According to r2SCAN+D3(BJ), Al2PSb (R3m) (-0.8% biaxial strain in the (11-20) plane) has a calculated minimum direct band gap of 0.806 eV.